Computed values

HBiSe2O6 in Cc, freestanding sheet, 2L
functional: rVV10
remark: doubtful
electron effective mass m*: 2.08 m_e

BaAu2SiSe4 in I222
functional: r2SCAN-L
electron effective mass m*: 0.29 m_e

Ca2PdPtO6 in P312
functional: DFT (LDA)
remark: doubtful
electron effective mass m*: 1.61 m_e

GaAl2Te3 in C2/m
functional: r2SCAN+D3(BJ)
electron effective mass m*: 0.36 m_e

Au3TaSeS3 in R3m
functional: DFT-r2SCAN
electron effective mass m*: 0.23 m_e

As2O3 in C2
functional: DFT (LDA)
electron effective mass m*: 1.34 m_e

Ga2Al2PSb3 in Cm
functional: DFT-PBEsol
electron effective mass m*: 0.09 m_e

NaSr3Sb2H in Immm
functional: BEEF-vdW
electron effective mass m*: 0.73 m_e

MoO3-II in P21/m
functional: rev-vdW-DF2
remark: doubtful
electron effective mass m*: 1.00 m_e

InGa2TeSSe in Cm
functional: r2SCAN-L
electron effective mass m*: 0.27 m_e

Mg2Pb2SnS5 in R3m
functional: r2SCAN+rVV10+SOC
electron effective mass m*: 0.35 m_e

InSeO3F in P21/m
functional: DFT-PBEsol
electron effective mass m*: 0.59 m_e

aluminum arsenate (AlAsO4) in P21
functional: r2SCAN+D4
electron effective mass m*: 0.54 m_e

Ga2TeSe in C2/m, freestanding sheet, 2L
functional: rVV10
electron effective mass m*: 0.13 m_e

LuInI6 in C2, freestanding sheet, number of layers: 1
functional: mBEEF
remark: doubtful
electron effective mass m*: 0.90 m_e

WMo2S4Te2 in Cm, freestanding sheet, 2L
functional: r2SCAN+D3(BJ)
remark: doubtful
electron effective mass m*: 0.52 m_e

BaAgInP2 in C2/m
functional: DFT-r2SCAN
electron effective mass m*: 0.16 m_e

Mg4Zn3CdS8 in P1
functional: DFT-HSE06
electron effective mass m*: 0.23 m_e

La2H4BrCl in P2/m
functional: BEEF-vdW
electron effective mass m*: 4.54 m_e

Sn2InSbSe5 in Cmc21
functional: r2SCAN+rVV10
electron effective mass m*: 0.27 m_e

Cs3GaF6 in R-3
functional: optPBE-vdW
electron effective mass m*: 0.45 m_e

BaSr2CaZr2Ti2O12 in R3m
functional: DFT-r2SCAN
electron effective mass m*: 0.99 m_e

Cs2Rb2OBr2 in I4/mmm
functional: DFT-r2SCAN
electron effective mass m*: 0.40 m_e

SbH4I in P4/nmm
functional: vdW-DF3-opt2
electron effective mass m*: 0.56 m_e

Ba2PbSrO4 in Cmmm
functional: DFT (LDA)
electron effective mass m*: 0.57 m_e

Lu2Ge2O7 in C2/m
functional: DFT-r2SCAN
electron effective mass m*: 0.41 m_e

Hf2SnGeO8 in I-4m2
functional: rSCAN
electron effective mass m*: 0.45 m_e

PbSn4S5 in I4
functional: r2SCAN+SOC
remark: doubtful: the gap is so narrow that the bands may be inverted
electron effective mass m*: 0.10 m_e

Sr2HfPbO6 in P21/c
functional: HISS
electron effective mass m*: 0.50 m_e

Na2LaSbTeS3 in Pm
functional: DFT-PBEsol
remark: doubtful
electron effective mass m*: 0.25 m_e

ScSbO4 in P21/c
functional: DFT-r2SCAN
electron effective mass m*: 0.48 m_e

Mo4S2Te3Se3 in Pm
functional: r2SCAN+rVV10+SOC
electron effective mass m*: 0.65 m_e